Calculations on LiBaCoH6 (space group F-43m) with RPA@r2SCAN yield a ΔHf of -0.3 eV/atom.